Calculated properties

crystal, space group, theory, m_e* [m0], measured
AgCNH2S2, "I-42d, No. 122", r2SCAN meta-GGA, 0.79, -
CsZnPuTe3, "Cmcm, No. 63", r²SCAN+rVV10, 4.50, -
MnTaV2O8, "Cmmm, No. 65", r²SCAN+U, 2.20, -
CsNaZnBr4, "P21/m, No. 11", r²SCAN+rVV10, 0.38, -
IrGa3, P42/mnm, r2SCAN meta-GGA, 0.51, -
AmV(PO4)2, "C2/m, No. 12", r²SCAN+U, 39.00, -
Sr3MgIrO6, R-3c, HSE06 hybrid DFT, 8.20, -
FeSc7Cl12, "R-3, No. 148", r2SCAN meta-GGA, 15.00, -
C18H8Ag3N3O3, "C2/c, No. 15", r²SCAN+rVV10, 3.10, -
BaAg2MgV2O8, "P-3, No. 147", r2SCAN meta-GGA, 8.70, -
K2VO2F3, "Pnma, No. 62", r2SCAN meta-GGA, 13.00, -
LiTl2InCl6, Fm-3m, r²SCAN+rVV10, 0.56, -
Zn3BeO4, Pmn21, r2SCAN meta-GGA, 0.31, -
CaCoOsO6, P312, r²SCAN+U, 7.70, -
Fe6O7F5, "C2, No. 5", r²SCAN+U, 1.60, -
Pb3Bi2Po2S4, "R-3m, No. 166", r²SCAN+rVV10, 0.12, -
BaV12S16, Cm, r2SCAN meta-GGA, 8.80, -
C7H9Cl3GaN, "P-1, No. 2", r²SCAN+rVV10, 11.00, -
KTlTiF6, P312, r2SCAN meta-GGA, 24.00, -
indium(II) sulfide, "Immm, No. 71", r²SCAN+rVV10, 0.31, "InS (orthorhombic, Pnnm): electron mass 0.4 m_e"
C11H18F3NO3, P21/m, r²SCAN+rVV10, 44.00, -
TlAuBr2, "C2/m, No. 12", r²SCAN+rVV10, 0.60, -
PbAcTaO6, "P-31c, No. 163", r2SCAN meta-GGA, 0.62, -
lanthanum gadolinium oxide, "Pnma, No. 62", r2SCAN meta-GGA, 6.90, -
C8H10MnN12, "P-1, No. 2", r²SCAN+rVV10, 2.20, -
Li3RhH4, "Cmcm, No. 63", r2SCAN meta-GGA, 0.25, -
C8H6BCl2N, P-1, r²SCAN+rVV10, 9.50, -
CaHgI4, P2/m, r²SCAN+rVV10, 0.64, -
NiOF3, "P-1, No. 2", r²SCAN+U+rVV10, 9.30, -
C13H8Br2ClN3O2, "P-1, No. 2", r²SCAN+rVV10, 5.10, -
TlCr3V2S8, Cm, r2SCAN meta-GGA, 18.00, -
N2S4O2, "P-1, No. 2", r²SCAN+rVV10, 2.80, -